Q: What does DFT-PBEsol give for rhombohedral InAl3O6 [R3]?
A: The lowest zone-center optical phonon frequency (negative if imaginary) is 175.9 cm^-1.

Q: What does AM05 give for AuCu3-type LaPb3?
A: The near-Fermi-level density of states (DOS, window half-width ≈ 0.2 eV) is 0.645 states/eV per atom.